Calculated properties

When a sheet of GeC (two layers, turned 180°, C over Ge) is calculated with GGA-PBEsol, the E_vac − E_VBM is 4.54 eV.

We ran LAK on SnPb [No. 123] (1/1 superlattice) and found that its unscreened plasma energy averaged over polarisation directions is 7.946 eV, its ab-plane unscreened plasma frequency is 8.337 eV, its ωp ∥ c is 7.098 eV, its directionally averaged resistivity–mean free path product is 9.972 10⁻¹⁶ Ω m², its bulk resistivity × MFP, basal plane is 9.186 10⁻¹⁶ Ω m² and its ρ0λ along c is 12.03 10⁻¹⁶ Ω m².

When MnFe2Co [No. 47] is calculated with DFT-LDA, the magnetic moment per atom is 2.02 μB per atom.

When Ti2CuRuNi2Al2 [No. 99] (1/1 superlattice) is calculated with PET-OMat-S (machine-learned potential), the C44 is 71.87 GPa, the ν (Hill average) is 0.326, the longitudinal acoustic velocity (polycrystalline average) is 5.979 km/s, the vt (polycrystal) is 3.037 km/s and the Debye temperature from elastic constants is 425.6 K.

When NbMoSSe3 [Pmm2] is calculated with r2SCAN meta-GGA (remark: doubtful: it includes the strain energy of another functional's geometry), the formation energy is -0.92 eV/atom.

When HfMoC2 [P-3m1] is calculated with GGA-PBE, the ρ is 10.37 g/cc, the average nearest-neighbor distance ⟨dNN⟩ is 2.266 Å, the a-axis length is 3.155 Å, the lattice constant c is 5.544 Å and the mean C–neighbor distance (6 nearest neighbors) is 2.290 Å.

We ran r2SCAN meta-GGA on Ti2TaAlC2 [No. 194] and found that its density of states N(E) averaged over approximately EF ± 0.4 eV is 0.330 states/eV per atom.

When Hf2Zn [I4/mmm] is calculated with r2SCAN meta-GGA, the density of states N(E) averaged over approximately EF ± 0.4 eV is 0.631 states/eV per atom.

We ran GGA-PBEsol on ordered In0.5Al0.25Ga0.25As0.5P0.5 [No. 25] (2/2 superlattice) and found that its electron effective mass m* is 0.06 mₑ.

We ran LAK on a two-dimensional (2D) nanosheet of Bi2Se2Te (two monolayers stacked with a 180° twist, selenium above bismuth) and found that its E_vac − E_CBM is 4.45 eV.

We ran optB88-vdW on ordered Mo0.5W0.5N [No. 156] (2/2 superlattice) and found that its theoretical band gap is 0.00 eV.

When GaAlAsP [Pm] (3 + 3 superlattice) is calculated with GGA-PBEsol, the electron effective mass m* is 0.11 mₑ.

We ran PET-MAD-S 1.6 (machine-learned potential) on tungsten digermanide [No. 139] and found that its formation energy is 0.13 eV/atom.

We ran r2SCAN+D3(BJ) on a two-dimensional (2D) nanosheet of ordered GaSe0.5S0.5 (2L, parallel, top-layer S over bottom-layer Se) (remark: doubtful) and found that its E_vac − E_VBM is 5.84 eV.

When SrO2 (I4/mmm) is measured, the formation enthalpy is -2.22 eV/atom (298 K). When SrO2 [I4/mmm] is calculated with r2SCAN meta-GGA, the formation energy is -2.09 eV/atom.

When Ru4Zn2SnGe [P4/mmm] (2 + 2 superlattice) is calculated with PET-OMat-S (machine-learned potential), the formation energy is -0.01 eV/atom.